Simulation summary

| crystal | space group | functional | formation energy per atom [eV atom⁻¹] |
|---|---|---|---|
| Tb4GaSbS9 | Aea2 | HSE06+D3 | -1.8 |
| C15 PrPt2 | - | r2SCAN+rVV10 | -1.1 |